Calculated properties

B2GP-PLYP-D3(BJ)//ωB97X-D3(BJ) predicts that the dissociative (e,2e) ionization of gas-phase In(NH$_{2}$) to NH$_{2}$⁺ and neutral In (remark: not checked against measurements) has a thermodynamic energy threshold E$_{thr}$ at 0 K of 14.14 eV.

CCSD(T)//ωB97X-D3(BJ) gives the gas-phase dissociative ionization e⁻ + MoMeF3 → MoMeF2⁺ + F + 2 e⁻ (remark: not checked against measurements) a thermodynamic energy threshold E$_{thr}$ at 0 K of 13.54 eV.